Simulation summary

a single Pt adatom on one layer of pseudomorphic Ag on Pt(111) by RPBE (remark: not checked against measurements; the added element's arrangement is assumed) → activation energy for adatom hopping along the easiest direction 0.060 eV
amorphous In-Ga oxide (In:Ga = 1:2), Ga atom (bonded to 4 O; 3.80 Å from the defect) at an O vacancy (charge 0; the missing O was bonded to 1 In and 2 Ga; nearest metals Ga at 1.6 Å, Ga at 1.8 Å, In at 2.2 Å, Ga at 3.2 Å and Ga at 3.5 Å) by HSE06 on r²SCAN geometries (remark: such values missed their lab check; a learned potential made the glass) → ⁷¹Ga quadrupolar coupling constant C_Q 19.2 MHz
Σ57 (445)[1-10] symmetric tilt grain boundary in CsCl-type NiAl by r2SCAN meta-GGA → smallest distance between two Al atoms 2.68 Å, shortest Al-Ni contact 2.24 Å, smallest distance between two Ni atoms 2.29 Å
reaction RhO(MeCp)* → RhO* + (MeCp)* on Rh(111) by rev-vdW-DF2 (remark: this method puts whole depositions too far uphill) → ΔEr (each adsorbed species calculated separately) 0.19 eV
amorphous oxide with a metal composition of In:Ga:Zn = 1:2:1, H atom (neighbours Ga at 1.58 Å (which has 3 O); nearest O at 2.69 and 2.72 Å) at an O vacancy holding one H (charge 0; as H on metal; the missing O was bonded to 3 In and 1 Ga; nearest metals Ga at 2.2 Å, In at 2.4 Å, In at 2.5 Å, In at 2.6 Å and Zn at 3.1 Å) by r2SCAN meta-GGA (remark: a learned potential made the glass; it may ionize in a larger cell; this form is never the stable one in HSE06) → integrated s spin density within the atom's PAW sphere 0.005 electrons
bare W(110) slab, Hf(NO3)4 adsorbed on a full inhibitor layer of butanethiol (bound by BuSH → C4H9* + S* + ½ H2; 2.7 per nm²), 1.48 nm² cell, gas at 10 Pa by transition-state theory on r²SCAN+rVV10 (remark: not checked against measurements; the adsorbed precursor is ionized, so this holds only at about one per cell; with estimated vibrations) → common logarithm of the fraction of sites occupied by the intact molecule at equilibrium at 250 °C, disregarding reactions -5.1
fluorinated α-Al2O3(0001), with 15.3 F per nm², reaction Al(HCOO)2* + F* + HCOOH(g) → Al(HCOO)3* + HF(g) at a top Al atom (originally bonded to 3 O and 3 F), 1.37 nm² cell by ωB97M-V//r²SCAN+rVV10 (remark: not checked against measurements) → reaction energy of ligand uptake 0.09 eV
amorphous In-Ga-O with In:Ga = 1:5, O atom (bonded to 3 Ga; 2.75 Å from the defect) (the higher in coupling of 2 such) at an O vacancy holding one H (charge -1; as H on metal; the missing O was bonded to 3 Ga; nearest metals Ga at 1.6 Å, In at 1.8 Å, Ga at 2.1 Å, Ga at 3.1 Å and Ga at 3.4 Å) by LAK on r²SCAN geometries (remark: such values missed their lab check; a learned potential made the glass; metals trap two of the electrons, and in HSE06 such forms are almost never as stable as charge +1) → C_Q(¹⁷O) 5.78 MHz
Hf substituting for one Mo atom at a depth of 2.4 Å in Si-terminated hexagonal MoSi₂(101̄1) by r²SCAN+rVV10 on rescaled rev-vdW-DF2 geometries (remark: the same calculation in rev-vdW-DF2 missed its lab check on pure metals) → substitutional energy of Hf at the Mo site (μ_Hf and μ_Mo from the pure solids) 0.46 eV, solute segregation energy (zero at the corresponding site 4.6 Å deep, negative where this site is more stable) 0.17 eV
gaseous Hacac, name: acetylacetone (enol) by ωB97M-V//ωB97X-D3(BJ) (remark: not checked against measurements; more diffuse functions might bind the anion more; the ion is at best metastable) → vertical detachment energy of the anion 0.01 eV
gas-phase [Si(CH₃)₃(OCH₃)···SiH(OSiH₃)₃]‡ transition state en route to Si(CH₃)₃(Si(OSiH₃)₃) + CH₃OH, singlet path; second reactant: a molecular model of a hydride; surface modeled: silica by ωB97X-D3(BJ) → length of the developing hydrogen–oxygen bond 1.01 Å, Mayer bond order of the forming H-O bond 0.76
hexagonal La₂O₃ (P3̄m1, #164), zinc in an interstitial position (Znᵢ) by G0W0 from r²SCAN + r²SCAN relaxation energies (remark: a lower state may be missing; r2SCAN misplaces the host's 4f levels; a charge may not be stable; the host's gap may be too narrow; not converged with the cell's size; not checked against measurements) → trap level Et − Ev (-3/-4) 5.46 eV
polar orthorhombic Hf₀.₅Zr₀.₅O₂ with Ce substituting for 6.25% of the cations, (111) film at -2% biaxial strain, one quasi-random Hf15Zr15Ce2O64 cell by r²SCAN+rVV10 → ECN(O) 3.4, average bond length lav of O 2.131 Å
SF₄(ads) on clean Co(0001), coverage 1.19 per nm², intact by r²SCAN+rVV10 (remark: at best metastable, as a reacted form is lower in r2SCAN+rVV10) → adsorbate net charge from Bader analysis -0.75 e, ΔWF on adsorption 0.52 eV, absolute Hirshfeld spin moment of the adsorbate 0.27 Bohr magnetons
Ta (Im-3m), Cu migration by the interstitial mechanism by r2SCAN meta-GGA → Bader charge of Cu in the lowest-energy configuration -1.14 e, magnetic moment of the copper atom in the minimum-energy configuration 0.0 Bohr magnetons, defect-induced volume change upon relaxation, lowest-energy state 18.7 Å3, shortest Cu-Ta distance in the lowest-energy state 2.25 Å
amorphous oxide with a metal composition of In:Ga:Zn = 4:2:3, O atom (bonded to 3 In and 1 Zn; to 2 In and 1 Zn without the defect; 2.99 Å from the defect) at an O vacancy (charge +2; the missing O was bonded to 1 In, 1 Ga and 2 Zn; nearest metals Zn at 2.1 Å, In at 2.5 Å, Ga at 2.6 Å, Zn at 2.7 Å and Zn at 3.5 Å) by r2SCAN meta-GGA (remark: such values missed their lab check; a learned potential made the glass; includes a lasting rearrangement of the glass) → C_Q(¹⁷O) 2.47 MHz, quadrupole asymmetry parameter η 0.30